First-principles data

* BaSrCa2I8 in Immm: HSE06 (remark: doubtful: it includes the strain energy of another functional's geometry) mixing enthalpy with respect to Cmmm SrCaI4 and Cmmm BaCaI4 1.521 meV per atom